Simulation summary

According to r²SCAN, Hf₂In (I4/mmm) has a Hf 5d orbital occupancy per atom of 3.0, a centroid of the occupied Hf 5d PDOS (E_F = 0) of -1.79 eV, an In 5s orbital occupancy per atom of 1.0, a centroid of the occupied In 5s PDOS (E_F = 0) of -6.18 eV, an In 5p orbital occupancy per atom of 2.3 and a centroid of the occupied In 5p PDOS (E_F = 0) of -3.01 eV.